Computed values

crystal	space group	theory	remark	me* [m_0]
InAl5As4P2	P3m1	HSE06 hybrid DFT	-	0.40
Sn6SiO8	F-43m	r2SCAN meta-GGA	-	0.47
Sc3Tl2InSe6	C2/m	r2SCAN meta-GGA	doubtful	0.84
Mg2Zn2S2SeTe	Pm	PBEsol+D3(BJ)	-	0.19
Sr3S2Se	P-3m1	r2SCAN meta-GGA	-	0.41
Ca2WSeO8	I-4	GGA-PBEsol	-	1.11
NaBaLaBr6	P3	GGA-PBEsol	doubtful	8.62
SnSi3GeO9	C2	r2SCAN meta-GGA	-	1.63